DFT results

Crystal & Space group & Method & Mean atomic volume [A^3/atom] \\
\hline
tetragonal AuBr$_{3}$Cs perovskite & - & r²SCAN & 34.9 \\
orthorhombic AuOSeY & Cmme, no. 67 & r²SCAN & 18.8 \\